DFT results

When NbMoN [P4/nmm, no. 129] is calculated with PET-OMAD-S (machine-learned potential), the V/N is 12.2 Å³ per atom.
We ran PET-MAD-S 1.6 (machine-learned potential) on Zn_{Al} in YCu2Al3 [P6/mmm, no. 191] (1 of 18 replaced) and found that its ΔE_sub is 0.14 eV.